{"compound": "Y-substituted Al site in an a-Al₂O₃ stack with TiN(001) electrodes on both sides and 5.2 more O per square nanometre", "system": "3.6 Å from the electrode's outer plane at interface 1, in the amorphous Al2O3, at a site bonded to 1 N + 5 O, 8.6×10¹³ per cm²", "method": "DFT (r2SCAN)", "remark": "one site in one model; the defect moves or rebonds away from this site; includes a wider rearrangement of the stack; not checked against measurements", "formation energy at the electrode's Fermi level (against hcp Y and fcc Al) [eV]": -2.30}
{"compound": "Mg on Al's site in a stack of amorphous Al2O3 between Mo(110) electrodes", "system": "2.9 Å from the electrode's outer plane at interface 1, at a site bonded to 4 O, 8.9×10¹³ per cm²", "method": "DFT (r2SCAN)", "remark": "one site in one model; includes another atom's leaving its site; includes a wider rearrangement of the stack; not checked against measurements", "formation energy at the electrode's Fermi level (against hcp Mg and fcc Al) [eV]": -0.02}
{"compound": "O in place of N in a stack of (010) monoclinic HfO₂ between (001) TiN electrodes", "system": "in the electrode's outer plane at interface 1, at a site bonded to 5 Ti, 9.4×10¹³ per cm²", "method": "DFT (PBEsol)", "remark": "one site in one model; not checked against measurements", "E_f at the electrode's E_F (O₂ and N₂ molecule references) [eV]": -2.08}
{"compound": "F on O's site in a stack of amorphous HfO2 between W(110) electrodes", "system": "2.1 Å from the electrode's outer plane at interface 1, at a site bonded to 1 Hf + 3 W, 8.8×10¹³ per cm²", "method": "LAK", "remark": "one site in one model; the defect moves or rebonds away from this site; not checked against measurements", "E_f at the electrode's E_F (F₂ and O₂ molecule references) [eV]": -0.07}
{"compound": "an O vacancy in a stack of amorphous ZrO2 between TiN(001) electrodes with 5.2 more O per nm²", "system": "1.9 Å from the electrode's outer plane at interface 1, at a site bonded to 1 Ti + 2 Zr, 8.6×10¹³ per cm²", "method": "LAK", "remark": "one site in one model; only metastable here; includes a wider rearrangement of the stack; not checked against measurements", "defect formation energy at the electrode Fermi level, referenced to O₂ molecules [eV]": 5.70, "E(O in the electrode on an inner N site, that N displaced towards or into the interface) − E(O at this site) [eV]": 5.74, "gettering energy of this site's O at pre-existing N vacancies in the electrode (negative = favorable) [eV]": 1.08, "energy to move O from this site to the nearer interface (negative if favorable) [eV]": 4.72}
{"compound": "interstitial O in a stack of orthorhombic Hf0.5Zr0.5O2 between TiN(111) electrodes with 5.6 more O per nm²", "system": "1.2 Å from the electrode's outer plane at interface 1, 6.3×10¹³ per cm²", "method": "DFT (r2SCAN)", "remark": "one site in one model; the defect moves or rebonds away from this site; not checked against measurements", "defect formation energy at the electrode Fermi level, referenced to O₂ molecules [eV]": -4.62}
{"compound": "interstitial oxygen in a monoclinic HfO₂(001) stack between TaN(001) electrodes", "system": "1.9 Å from the electrode's outer plane at interface 1, 7.5×10¹³ per cm²", "method": "LAK", "remark": "one site in one model; the defect moves or rebonds away from this site; not checked against measurements", "defect formation energy at the electrode Fermi level, referenced to O₂ molecules [eV]": -6.23}
{"compound": "N substituting for O in a stack of amorphous SiO₂ sandwiched between Mo(110) electrodes, with 1.8 nm⁻² of excess O", "system": "8.9 Å from the electrode's outer plane at interface 1, in the amorphous SiO2, at a site bonded to 2 Si, 8.9×10¹³ per cm²", "method": "hybrid DFT (HSE06)", "remark": "one site in one model; includes a wider rearrangement of the stack; a lone defect's would differ; not checked against measurements", "E_f at the electrode's E_F (N₂ and O₂ molecule references) [eV]": 4.55}
{"compound": "Mo on Hf's site in a stack of monoclinic HfO2(010) between Mo(110) electrodes with 5.6 more O per nm²", "system": "3.2 Å from the electrode's outer plane at interface 1, in the monoclinic HfO2, at a site bonded to 7 O, 9.4×10¹³ per cm²", "method": "DFT (r2SCAN)", "remark": "one site in one model; not checked against measurements", "formation energy at the electrode's Fermi level (against bcc Mo and hcp Hf) [eV]": 5.53}
{"compound": "Mg_Si substitution in the Ru(0001)/amorphous SiO₂/Ru(0001) sandwich containing 1.1 extra O per nm²", "system": "2.8 Å from the electrode's outer plane at interface 1, at a site bonded to 4 O, 10.5×10¹³ per cm²", "method": "LAK", "remark": "one site in one model; not checked against measurements", "formation energy at the electrode's Fermi level (against hcp Mg and Si) [eV]": 0.61}
{"compound": "vacancy on an O site in a stack of amorphous HfO₂ with Ti₃AlC(001) electrodes on both sides", "system": "5.3 Å from the electrode's outer plane at interface 2, in the amorphous HfO2, at a site bonded to 4 Hf, 7.2×10¹³ per cm²", "method": "hybrid DFT (HSE06)", "remark": "one site in one model; run without spin; not checked against measurements", "defect formation energy at the electrode Fermi level, referenced to O₂ molecules [eV]": 6.61, "energy cost of moving oxygen from this site to an interstitial site deep in the electrode (negative when favourable) [eV]": 2.39, "gettering energy of this site's O at pre-existing C vacancies in the electrode (negative = favorable) [eV]": 1.04, "energy to move O from this site to the nearer interface (negative if favorable) [eV]": 1.33}
{"compound": "N on O's site in a stack of orthorhombic Hf0.5Zr0.5O2 between W(001) electrodes with 6.0 more O per nm²", "system": "in the electrode's outer plane at interface 1, at a site bonded to 1 W + 2 Zr, 7.5×10¹³ per cm²", "method": "DFT (PBEsol)", "remark": "one site in one model; the defect moves or rebonds away from this site; includes another atom's leaving its site; includes a wider rearrangement of the stack; not checked against measurements", "E_f at the electrode's E_F (N₂ and O₂ molecule references) [eV]": 1.89}
{"compound": "N on O's site in a stack of monoclinic HfO2(010) between Pt(111) electrodes", "system": "1.3 Å from the electrode's outer plane at interface 1, at a site bonded to 2 Hf + 1 Pt, 9.4×10¹³ per cm²", "method": "hybrid DFT (HSE06)", "remark": "one site in one model; the defect moves or rebonds away from this site; run without spin; not checked against measurements", "E_f at the electrode's E_F (N₂ and O₂ molecule references) [eV]": 2.74}
{"compound": "interstitial O in a stack with an a-SiO₂ dielectric, TaN(001) top and bottom electrodes and 4.0 extra O per nm²", "system": "2.1 Å from the electrode's outer plane at interface 2, 8.0×10¹³ per cm²", "method": "hybrid DFT (HSE06)", "remark": "one site in one model; not checked against measurements", "defect formation energy at the electrode Fermi level, referenced to O₂ molecules [eV]": -3.31}
{"compound": "C substituting for O in a stack of amorphous Al₂O₃ sandwiched between W(110) electrodes, with 6.2 nm⁻² of excess O", "system": "1.2 Å from the electrode's outer plane at interface 1, at a site bonded to 1 Al + 3 W, 8.8×10¹³ per cm²", "method": "hybrid DFT (HSE06)", "remark": "one site in one model; not checked against measurements", "formation energy for an electron chemical potential equal to the electrode Fermi level, using graphite and gas-phase O₂ molecules as references [eV]": 4.14}